Computed values

* aqueous cleavage of the Si-O bond of Si(OSiH3)2(O⁻)-OSiH3 (a cluster model of SiO2 in an alkali) by acid hydrolysis with H3O⁺, 3 additional explicit H₂O, etchant at 1 mol L⁻¹, associative reaction path: PBE0-D3(BJ)/SMD//B3LYP-D4 (remark: this method missed its lab check) Gibbs free energy barrier at 25 °C (largest rise from the reactants or any preceding minimum) 67.8 kJ mol⁻¹, log10(k$_{Eyring}$/s⁻¹) per bond at 25 °C with 1 mol/L etchant 0.9
* the reaction Al(iPr-amd)(C2H5)2* → Al(C2H5)2* + iPr-amd* on Al/Cu-terminated η2-CuAl(001) (axes b < c < a), iPr-amd: N,N'-diisopropylacetamidinate: rev-vdW-DF2 Al–N distance in the transition state, breaking bond 2.58 Å, magnitude of the imaginary vibrational wavenumber at the saddle point, slab kept rigid 58 cm⁻¹, net QTAIM charge on the adsorbate in the transition state -0.54 e, zero-point energy correction to the forward activation energy 0.01 eV
* TaN [P-62m], B trapped at a vacancy of Ta, the lowest of the inequivalent Ta sites, B next to 2 N: r2SCAN+rVV10 on rescaled r2SCAN geometries (remark: not checked against measurements; includes the vacancy's move to another kind of site) interstitial B–vacancy binding energy without zero-point correction (positive = attractive) 2.47 eV, trapping energy of interstitial boron at the vacancy (positive if trapping is favourable, including r2SCAN zero-point energy) 2.49 eV
* bare Ni(111), Cl atom (bonded to 3 Ni of the surface) of reacted MoO2Cl2 (split into ClMoO2 (on Ni) and Cl (on Ni)), coverage 1.20 per nm²: RPBE ΔSCF on r2SCAN+rVV10 geometries (remark: its lab check passed, but had no case like this; other products may be lower) Cl 2p3/2 core-level binding energy (CLBE, Fermi-level reference, aligned to one measured peak) 198.60 eV
* Cl at an interstitial site in amorphous In-Zn oxide (In:Zn = 1:3 at. ratio), avg. over sites: r2SCAN + transition-state theory (remark: a learned potential made the glass; not checked against measurements; a lower hop is often missed; one hop doesn't show how mobile it is) log10 Γ for the lowest-barrier hop of Cl to another site, Γ in s⁻¹, q = -1, 100 °C -4.9, log10 Γ for the lowest-barrier hop of Cl to another site, Γ in s⁻¹, q = -1, 250 °C 0.1, log10 Γ for the lowest-barrier hop of Cl to another site, Γ in s⁻¹, q = -1, 400 °C 2.8
* the aqueous cleavage of the Ge-O bond of Ge(OH)-OGeOH (a cluster model of GeO) by F⁻, 3 further explicit waters, etchant at 1 mol/L, associative path: ωB97M-V/SMD//B3LYP-D4 (remark: this method missed its lab check; no saddle was found, so a constrained structure stands in for it; in ωB97M-V/SMD it lies below a neighboring minimum, so is no barrier from that side) relative Gibbs energy of TS1 (Ge-O formation, 25 °C, separated reactants taken as zero) 24.0 kJ mol⁻¹
* α-AlF$_{3}$(01$\bar{1}$2) with a single AlF$_{3}$ ad-unit, reaction Al(CF3COO)2* + F* → AlF(CF3COO)2(g) at the added Al atom (originally bonded to 5 F), 1.92 nm^2 surface supercell: rev-vdW-DF2//r2SCAN+rVV10 (remark: not checked against measurements) energy required for desorption of the etch product 3.76 eV
* amorphous gallium-zinc oxide (1:1 Ga:Zn), Ga atom (bonded to 4 O; 3.40 Å from the defect) at interstitial H (charge -1; as H on metal; nearest metals Zn at 1.6 Å, Zn at 1.8 Å, Ga at 3.1 Å, Ga at 3.1 Å and Zn at 3.3 Å): DFT-r2SCAN (remark: not checked against measurements; a learned potential made the glass; usually not the lowest form at this charge; without the cell's charged background, about 0.2 eV higher per unit of positive charge; with the core hole its sign may differ) Ga 1s binding energy shift without final-state effects, relative to the Ga average in the defect-free film -0.40 eV, initial-state contribution to the Ga 1s binding energy shift, referenced to the same atom with no defect present -0.08 eV
* a Ge dangling bond (backed by two Ge and one O) near the interface of SiO2 on Ge(001), 0.6 Å into the Ge from interface 1, total charge 0, reaction: Ge• + HCl → Ge-Cl + H: r2SCAN+rVV10 (remark: one path at one site in one model; the released atom ends up bonded, not free; an end point may not be fully relaxed; may include a change elsewhere in the stack; not checked against measurements) final-state energy, E$_{FS}$, with the bare neutral dangling bond and HCl in the gas phase as the energy zero 0.75 eV
* Al(CH$_{3}$CH(CH$_{2}$)CH$_{3}$)2F adsorbed at the Al termination of D0₂₃ ZrAl$_{3}$(110): rev-vdW-DF2 (remark: this method missed its lab check on binding energies; some starts fell apart, so it may be short-lived) harmonic ΔG$_{ads}$ at 200 °C, 10 Pa -0.30 eV, harmonic ΔG$_{ads}$ at 300 °C, 10 Pa 0.00 eV, harmonic ΔG$_{ads}$ at 400 °C, 10 Pa 0.30 eV
* amorphous In-Ga-Zn-O (In:Ga:Zn = 2:1:3), Zn atom (bonded to 4 O; 2.40 Å from the defect) at interstitial H (charge -1; as a hydroxyl; nearest metals Zn at 2.4 Å, Ga at 2.5 Å, Ga at 2.5 Å, Ga at 2.6 Å and Zn at 3.3 Å): HSE06 on r2SCAN geometries (remark: such values missed their lab check; a learned potential made the glass; metals trap two of the electrons, and in HSE06 such forms are almost never as stable as charge +1; includes a lasting rearrangement of the glass) ⁶⁷Zn NMR quadrupolar coupling parameter C_Q 39.2 MHz
* transition state 1 of aqueous Si-N bond cleavage in Si(CH$_{2}$SiH$_{3}$)(OH)$_{2}$-NHSiH$_{3}$, modelling SiCN, by OH⁻ as the attacking anion with N(CH$_{3}$)$_{4}$⁺ as the cation, 3 further explicit waters, etchant at 1 mol/L, its parts already together, associative path; at this point: Si-O forms: ωB97M-V/SMD//B3LYP-D4 Si-N WBO (bond to leaving group) 0.77, intrinsic atomic orbital (IAO) charge on the Si center 1.74 e, net atomic charge of the leaving N from IAO population analysis -1.18 e, Wiberg bond index of the forming Si–O bond 0.18
* Mo5Si3 [I4/mcm], W5Si3-type structure, in shear on (110) along [001], other stresses relaxed: DFT-r2SCAN shear-induced dilatation at 21% shear strain 1.9 %, shear-induced dilatation at 24.5% shear strain 2.6 %, shear-induced dilatation at 26.3% shear strain 3.0 %, shear-induced dilatation at 28% shear strain 3.4 %, shear-induced dilatation at 28.9% shear strain 3.6 %
* polar orthorhombic (Pca21) HfO2 with Al on 12.5% of the cation sites and compensating vacancies on 3.12% of the O sites, clamped to the polar phase's (111) plane at 0% biaxial strain, in its own lowest orientation, one quasi-random Hf28Al4O62 cell: DFT-r2SCAN (remark: not checked against measurements) shortest axis of the pseudocubic unit cell 4.974 Å, median of the three pseudocubic lattice parameters 5.041 Å, longest pseudocubic lattice constant 5.272 Å
* D1a WNi$_{4}$: r2SCAN + spin-orbit coupling (remark: not checked against measurements) product of bulk resistivity and electron mean free path for current along a, with constant mean free path 15.9 ×10⁻¹⁶ Ω m², ρλ along the c axis at constant λ 8.85 ×10⁻¹⁶ Ω m², orientation-averaged ρ₀λ figure of merit in the constant-mean-free-path approximation 12.6 ×10⁻¹⁶ Ω m²
* hydroxyl-covered wurtzite-type ZnO(0001) bearing 5.6 bridge-bonded OH groups per square nanometer, In atom (in C10H14InO4; bonded to 4 O, and to 2 O of the surface) of the adsorbed product of the step O-H* + In(acac)3 → O-In(acac)2* + Hacac, 0.92 nm⁻² coverage: r2SCAN+rVV10 (remark: the slab has an unscreened polarization field; the product may have lower forms) smallest bond length d(In–O) 2.16 Å, longest In–O bond length 2.20 Å, smallest r(In–O) to a substrate atom 2.05 Å, longest In–O bond length to the surface 2.17 Å, height relative to the topmost heavy atom of the surface before adsorption 1.6 Å